Relaxed structures from a DFT study of these cases:
- bulk wurtzite ZnO; stress-free
- bulk rock-salt ZrN; stress-free
- a shorted capacitor of wurtzite ZnO (0001) between N-ended ZrN(111) electrodes; 8 cation planes thick, rock-salt ZrN strained to fit the film, abrupt single-domain model

They can include metastable forms, forms that only their symmetry keeps from distorting, and reference structures, such as a clean host or a free molecule. Many lattices were held, and may come from another functional. Learned potentials proposed many of the starting structures, and made any amorphous part.

A periodic stack of film and electrode (6 N, 8 O, 8 Zn and 5 Zr atoms), relaxed in r2SCAN+rVV10 with its third lattice vector free:
27
Lattice="3.2273 0 0 -1.6136 2.7949 0 -0.0562 1.8496 35.1205" pbc="T T T"
O 1.633 2.822 1.973
Zn 1.634 0.96 2.553
O 1.633 0.979 4.551
Zn 1.633 2.842 5.141
O 1.623 2.853 7.137
Zn 1.623 0.99 7.729
O 1.621 0.993 9.725
Zn 1.621 2.856 10.317
O 1.615 2.849 12.312
Zn 1.614 0.986 12.902
O 1.602 0.961 14.898
Zn 1.602 2.824 15.487
O 1.587 2.789 17.482
Zn -0.027 3.72 18.101
N -0.045 3.687 20.131
Zr -0.056 1.823 21.067
N 1.575 2.753 22.535
Zr -0.053 3.682 23.885
N -0.05 1.82 25.156
Zr 1.566 2.755 26.455
N -0.051 3.688 27.841
Zr -0.026 1.831 29.218
N 1.565 2.758 30.28
Zr -0.051 3.696 32.121
N -0.052 1.832 32.653
O -0.046 3.704 34.526
Zn -1.659 4.637 35.079
